Simulation summary

According to r²SCAN, a self-trapped hole in CaY2O4 [No. 63] has an E_trap of 0.55 eV, an energy level above the valence band maximum of 1.74 eV and an energy cost of the lattice distortion of 1.19 eV.

At the r²SCAN level, a self-trapped hole in SrSeO3 [P21/m] shows an E_trap of 0.60 eV, an energy level above the valence band maximum of 1.71 eV, an energy cost of the lattice distortion of 1.11 eV and a hopping barrier of 0.31 eV.

According to r2SCAN+rVV10, a self-trapped hole in Sr3BiN [No. 221] (remark: no self-trapped carrier was found) has an E_trap of 0.00 eV.

According to r²SCAN, a self-trapped hole in HoMoB4 [No. 55] (remark: no self-trapped carrier was found) has an E_trap of 0.00 eV.

According to r²SCAN, a self-trapped electron in SrSnS3 [No. 62] (remark: no self-trapped carrier was found) has an E_trap of 0.00 eV.

At the r²SCAN level, a self-trapped electron in Ba2InNbO6 [No. 225] shows an E_trap of 0.55 eV, a level position below the CBM of 1.43 eV and an energy cost of the lattice distortion of 0.88 eV.

At the r2SCAN+rVV10 level, a self-trapped electron in Zr(HPO4)2·H2O [P21/c] (remark: The perfect crystal gains by a distortion that a defect or a carrier set off in another calculation, so it is probably unstable at 0 K, and these numbers are for the undistorted form) shows an E_trap of 1.11 eV, a level position below the CBM of 2.42 eV, an energy cost of the lattice distortion of 1.28 eV and a hopping barrier of 0.27 eV.

At the r²SCAN level, a self-trapped hole in CaGa2Se4 [Fddd] (remark: no self-trapped carrier was found) shows an E_trap of 0.00 eV.

According to r2SCAN+rVV10, a self-trapped electron in Te [No. 148] (remark: no self-trapped carrier was found) has an E_trap of 0.00 eV.

At the r²SCAN level, a self-trapped hole in ordered Mg0.75Zn0.25O [No. 47] shows an E_trap of 0.35 eV, an energy level above the valence band maximum of 1.10 eV and an energy cost of the lattice distortion of 0.75 eV.

According to r²SCAN, a self-trapped hole in YWB4 [No. 55] (remark: no self-trapped carrier was found) has an E_trap of 0.00 eV.

At the r2SCAN+rVV10 level, a self-trapped electron in BiSbTe3 [No. 10] (remark: no self-trapped carrier was found) shows an E_trap of 0.00 eV.